Calculated properties

gas-phase dissociative electron attachment e⁻ + Si(iPr)F2 → SiF2⁻ + iPr by r2SCAN-D4//ωB97X-D3(BJ) (remark: not checked against measurements) -> reaction threshold energy from thermochemistry at 0 K 1.07 eV
β-Si$_{3}$N$_{4}$ (0001) surface without adsorbates, Al atom (bonded to 3 N of the surface) of reacted AlMe3 (split into Al (on N) and 3 × CH3 (on Si)), adsorbed at a surface density of 0.67 × 10¹⁴ per cm² by r2SCAN+rVV10 (remark: the surface is metastable, as it has a lower form; other products may be lower) -> r(Al_ads–N_surf) 1.87 angstrom, height above the topmost non-hydrogen atom of the adsorbate-free surface -0.4 angstrom
2-atom Mo cluster on α-SiO$_{2}$(101) (cristobalite) with a surface F density of 4.9 nm⁻², minimum-energy configuration found, non-reacted with the surface by PBEsol (remark: the same calculation in r2SCAN+rVV10 missed its lab check; rests on an intact structure that is metastable against reacting with the surface) -> binding energy per atom relative to isolated adatoms (positive = bound) 2.33 eV, dissociation energy for loss of one atom as an isolated adatom 4.65 eV
zinc-blende SiC, Au in an interstitial position by HSE06 + a hydrogenic model with r2SCAN's band mass (remark: a lower state may be missing; spin-orbit coupling matters here, and is left out; less sure for a partly filled d or f shell; this method missed its lab check) -> ε(+/0) − E$_{v}$ 2.19 eV, E$_{c}$ − ε(+/0) 0.04 eV
gaseous methyl isocyanide (CNMe), C atom (bonded to 3 H and N), gas phase, single molecule by r2SCAN on r2SCAN+rVV10 geometries -> C Bader charge (ground state) 0.44 e, Q$_{Bader}$ of C (final state, incl. core-hole charge) -0.67 e
InSb [F$\bar{4}$3m], ISF lying in the (111) plane, spacing between periodic images d = 53 Å by TASK on r2SCAN geometries (remark: not checked against measurements; a shift away from the gap comes only from the repetition) -> calculated narrowing of the energy gap E$_{g}$ 0.000 eV, valence band maximum relative to that of the perfect crystal 0.009 eV, conduction band offset relative to the perfect crystal (positive upward) 0.009 eV
an isolated pair of neutral In and Au atoms, lowest electronic state found, relative to the separate atoms by scalar-relativistic ωB97M-V (remark: not checked against measurements) -> two-body interaction energy at 0.9 Å separation 498.6 eV, two-body interaction energy at 1 Å separation 317.7 eV, two-body interaction energy at 1.1 Å separation 205.5 eV, two-body interaction energy at 1.2 Å separation 134.3 eV, two-body interaction energy at 1.3 Å separation 88.34 eV, two-body interaction energy at 1.4 Å separation 57.28 eV
bare Mo(110), C atom (bonded to 2 H, C and S) of intact adsorbed HexSH, coverage 0.89 per nm² by PBEsol ΔSCF on r2SCAN+rVV10 geometries (remark: its lab check passed, but had no case like this; at best metastable, as a reacted form is lower) -> C 1s core-level binding energy (CLBE, Fermi-level reference, aligned to one measured peak) 285.16 eV
Ru(0001), with a quarter layer of O in hcp hollows (2×2), C atom (bonded to H, 2 C and Ru; one of 4 alike) of intact adsorbed tricarbonyl(1,3-cyclohexadiene)ruthenium, coverage 0.99 per nm² by RPBE ΔSCF on r2SCAN+rVV10 geometries (remark: not checked against measurements) -> core-level C 1s binding-energy shift (relative to C bonded to H, 2 C and Ru in gaseous Ru(chd)(CO)3, 1.43, 1.51 and 2.22 Å from its heavy neighbours, after adding the adsorbate-free surface's work function) -1.06 eV
Ti on a Ni site at the Σ9 (221)[1$\bar{1}$0] symmetric tilt grain boundary of CsCl-structured NiAl, 1 solute atom per 0.74 nm² by r2SCAN (remark: not checked against measurements; the cut leaves faces that lie above the crystal's plain ones) -> Rice-Wang strengthening energy per solute atom (positive = strengthening, negative = embrittling), solute left at its as-cleaved site -0.32 eV, ΔW$_{sep}$ (solute at its as-cleaved surface site) -0.07 J m-2, segregation energy at the free surface without solute redistribution after cleavage, zero at a substitutional site in bulk NiAl (negative = segregates) -1.55 eV
the aqueous cleavage of the In-As bond of In(OH)2(H2O)-AsH2 (a cluster model of InAs) by acetic acid, 3 further explicit waters, etchant at 1 mol/L, a path on which the metal first binds the new group by ωB97M-V/C-PCM//B3LYP-D4 (remark: this method missed its lab check; includes the metal's uptake of water; the metal may hold too few waters) -> ΔG(separated reactants → reactant complex) at 25 °C -13.4 kJ/mol, activation free energy from the separated reactants to the first transition state (In–O bond formation) at 25 °C -3.1 kJ/mol, free-energy difference at 25 °C (first intermediate, with the bond intact and a non-water entering group attached to the metal, minus separated reactants) -48.5 kJ/mol, ΔG(TS2, In–O formation + H transfer) vs. separated reactants at 25 °C 65.4 kJ/mol, ΔG of the second intermediate vs. separated reactants (bond intact, new ligand other than H2O on the metal, 25 °C) 3.0 kJ/mol, ΔG‡ for In-O bond cleavage via TS3 measured from the separated reactants at 25 °C 50.8 kJ/mol
amorphous Al$_{2}$O$_{3}$ film surface with an areal OH density of 7.2/nm², reaction O-H* + WOCl4 → O-WOCl3* + HCl, supercell area 1.11 nm², p$_{gas}$ = 10 Pa by transition-state theory on rev-vdW-DF2//r2SCAN+rVV10 (remark: this method missed its lab check on sticking probabilities; a higher saddle may lie on the way; includes a surface proton's move; one patch of a glass that a learned potential made; other bonds change too; the slab has a lower form) -> Arrhenius E$_{a}$ of the reaction from the adsorbed state at 250 °C 0.24 eV, log10 of the rate constant from the adsorbed state in s⁻¹ at 250 °C 11.0
SiF$_{2}$N(CH$_{3}$)$_{2}$* decomposition to N(CH$_{3}$)$_{2}$* + SiF$_{2}$* on an Ni-terminated δ-Ni$_{2}$Si(100) slab with axes labelled so that b < a < c by harmonic transition-state theory on RPBE//rev-vdW-DF2 -> log₁₀ of the forward rate constant k$_{f}$ (s⁻¹) at 200 °C 0.7, log₁₀ of the forward rate constant k$_{f}$ (s⁻¹) at 300 °C 3.0, log₁₀ of the forward rate constant k$_{f}$ (s⁻¹) at 400 °C 4.6
Si–Cl bond scission in adsorbed SiCl on Rh(211) with a Si precoverage of 23.4 × 10^14 cm⁻², lateral cell area: 1.07 nm² by r2SCAN+rVV10//rev-vdW-DF2 (remark: the same calculation in rev-vdW-DF2 missed its lab check on clean surfaces' barriers; the layer has a lower arrangement that the search missed; the barrier may be far too high, as the path may not begin at the reactant's lowest pose; the surface itself rearranges; counts from the reactant's rearranged layer; the top may be too high, as its layer is in a higher form than the reactant's; only an estimate, as no saddle converged; the slab's lower magnetic state isn't used) -> E$_{TS}$(covered) − E$_{TS}$(clean), both relative to the gas phase 6.45 eV
hydrogen-terminated silicon (110) with one hydrogen atom on every surface atom, band of the Si-H stretch of SiH bonded to three Si (the higher in wavenumber of 2 such; one mode per cell) at the reacting site after the step Si-H* + SiMe3(NMe2) → Si-SiMe3* + HNMe2, A$_{cell}$ = 1.3 nm² by PBEsol (remark: the product may have lower forms) -> d$_{avg}$ of the bonds involved in the stretching mode 1.502 angstrom
single Cl atom on hydroxylated monoclinic-phase HfO$_{2}$(001) with a bridging OH density of 7.6 nm⁻², adsorbate surface density 0.95 × 10¹⁸ m⁻² by r2SCAN+rVV10 -> shortest Cl_ads–Hf_surf bond distance 2.60 angstrom, shortest H···Cl hydrogen-bond distance (surface O-H donor) 2.24 angstrom
a-InGaZnO$_{4}$ model prepared by cooling at 3 K/ps, O atom (bonded to 1 In, 2 Ga and 1 Zn at 1.83 to 2.28 Å), quenched, defect-free, sample ID 5 by r2SCAN with semicore states (remark: such values missed their lab check; a learned potential made the glass) -> ¹⁷O quadrupole coupling C_Q (eQV_zz/h) -3.92 MHz
gas-phase dissociative ionization e⁻ + PtHMe3 → PtMe3 + H⁺ + 2 e⁻ by r2SCAN-D4//ωB97X-D3(BJ) (remark: not checked against measurements) -> reaction threshold energy from thermochemistry at 0 K 15.90 eV
added carbon atom in amorphous WSi$_{2}$, in one cell, at the highest saddle of the easiest endless path, with nearby atoms W 1.95, W 1.97, W 2.24, W 2.38 Å away by r2SCAN (remark: a learned potential made the glass) -> imaginary vibrational frequency of C in the fixed host (lowest of three modes) 233 cm⁻¹, rigid-host ν$_{vib}$(C) for the middle of the three modes 402 cm⁻¹, vibration frequency of the stiffest of the three carbon modes in a static host 921 cm⁻¹
HfO$_{2}$/SiO$_{2}$ gate stack on Si(001), O atom (bonded to 2 Si at 1.60 to 1.73 Å with an angle of 159°; 3.3 Å from the defect's centre; at the Si/SiO2 interface at the channel's upper face) at interstitial H (charge -1; 0.4 Å into the Si from the Si/SiO2 interface at the channel's upper face) in a stack by PBEsol ΔSCF on HSE06 geometries (remark: atoms' shifts narrowly missed their lab check; one small model of the interface) -> O 1s core-level shift relative to the mean binding energy inside the defect-free amorphous SiO$_{2}$ on the channel's upper face -2.12 eV, initial-state part of the O 1s shift (relative to the mean line inside the amorphous SiO2 on the channel's upper face without the defect) -0.95 eV, final-state (screening) part of the O 1s shift (relative to the mean line inside the amorphous SiO2 on the channel's upper face without the defect) -1.17 eV
amorphous InZnO_x (In/Zn = 1/3), O atom (neighbours In at 2.13 Å (which has 6 O), In at 2.15 Å (6 O), In at 2.16 Å (6 O), Zn at 2.28 Å (3 O); 3.62 Å from the defect) at an O vacancy (charge 0; the missing O was bonded to 1 In and 3 Zn; nearest metals Zn at 1.7 Å, Zn at 1.9 Å, In at 2.2 Å, Zn at 2.4 Å and Zn at 3.1 Å), broadening of 1 eV, energy axis shifted so the ZnO peak matches experiment by LAK with a full core hole on r2SCAN geometries (remark: such values missed their lab check; a learned potential made the glass; it may ionize in a larger cell) -> oxygen K-edge XAS onset (0.25 Mb cross-section threshold) 531.53 eV, spectral centroid E$_{c}$ of the oxygen K-edge absorption in the range 528 to 548 eV 538.17 eV, position of the 1st of 3 absorption peaks at the O K edge 534.0 eV, photon energy of O K-edge absorption peak 2 of 3 538.1 eV, O K-edge photoabsorption peak location (no. 3 of 3) 545.2 eV
transition state for diffusion of O into the Si-terminated C54-TiSi2(111) surface, axes a < b < c, the most weakly bound atom of an adsorbed layer of 4.4 O atoms/nm² (3 per cell), with the others left on the surface, between its most stable site on the surface and that up to 2.15 Å deep by rev-vdW-DF2 (remark: the clean surface is partly reconstructed) -> lower transverse-mode frequency of oxygen in the rigid-lattice approximation 298 cm⁻¹, higher frequency of the two O modes orthogonal to the reaction coordinate in a rigid host 664 cm⁻¹
the gas-phase reaction AlCpCl2 → AlCl2 + Cp by r2SCAN+rVV10//PBE0-D3(BJ) (remark: not checked against measurements) -> Δ$_{r}$H(298 K) 321.9 kJ/mol
reaction ZrI4* → ZrI3* + I* on Si-terminated ZrSi2(021) (axes c < a < b) by harmonic transition-state theory on RPBE//rev-vdW-DF2 -> log₁₀ of the forward rate constant k$_{f}$ (s⁻¹) at 200 °C 8.6, log₁₀ of the forward rate constant k$_{f}$ (s⁻¹) at 300 °C 9.2, log₁₀ of the forward rate constant k$_{f}$ (s⁻¹) at 400 °C 9.7, log10 of the reverse reaction rate per site in s⁻¹ at unit coverages and 300 °C 3.9, log10 of the reactive sticking coefficient at 300 °C -3.5